Simulation summary

Compound & Symmetry & Case & Functional & DFT-PBEsol per-axis ⟨u²⟩^(1/2) of Cs at T = 298 K [Å] \\
\hline
CsYCdSe3 & Cmcm & element: Cs & PBEsol, harmonic & 0.175 \\
cesium holmium cadmium telluride (CsHoCdTe$_{3}$) & Cmcm & element: Cs & PBEsol, harmonic & 0.177 \\